[GGA-PBEsol] ordered ZrIrCuAl₀.₅Ga₀.₅ (P-4m2): average volume per atom = 15.3 Å3/atom
[r²SCAN+D3(BJ)] NbV3Te8 (R-3m): average volume per atom = 26.7 Å3/atom
[r²SCAN] ordered Mg₀.₂₅Hg₀.₇₅Se₀.₂₅Te₀.₇₅ (Cm): average volume per atom = 33.2 Å3/atom
[PET-MAD-S 1.6+D3(BJ) (machine-learned potential)] At₂Bi₃LiO₄ (Amm2): average volume per atom = 21.4 Å3/atom